First-principles data

Task: estimate the hybrid DFT (HSE06) result for F in an interstitial position (F_i) in tritantalum pentanitride (Ta3N5) [#63] (remark: the guest may have taken a host atom's site).
Answer: closest fluorine–tantalum distance, charge state +5 2.15 Å